Computed values

| Crystal | Symmetry | System | Theory | Result |
|---|---|---|---|---|
| willemite (Zn₂SiO₄) | - | neutral oxygen-site vacancy (V_O), O-rich | HSE06 | formation energy 5.09 eV |
| MgSc₄(SH)₂S₆ | Imm2 | (001) surface plane | r2SCAN | surface formation energy 0.51 J/m² |
| Ni₂RuMoRe₂O₁₁F | Amm2 | - | r2SCAN | volume 10.8 Å3/atom |
| TbYSb₂ | R3̄m | - | r2SCAN+rVV10 | E_f -1.41 eV/atom |
| ZrFeCo | Imma | (103) surface plane | r2SCAN | surface formation energy 2.28 J/m² |
| Ca₃In₂Te₄ | P3̄m1 | (011̄3) surface plane | r2SCAN | surface formation energy 0.28 J/m² |
| K4CdAs2 | R-3m | - | a fit to the RPA's screening (on r2SCAN's bands) | inverse screening radius 1.03 Å⁻¹ |
| Sr₁₅B₄N₁₄ | P4 | - | r2SCAN | E_f -1.00 eV/atom |
| Li2Cd2S3 | R-3m | - | HSE06+D3 | E_f -1.06 eV/atom |
| GdO | P3m1 | (0001) surface | r2SCAN | surface formation energy 0.38 J/m² |
| Ba₃Ca₄H₁₂Cl₂ | P6̄ | - | HSE06 | calculated E_gap 3.88 eV |
| LaYN₂ | Pna2₁ | (120) surface plane | r2SCAN | surface formation energy 1.08 J/m² |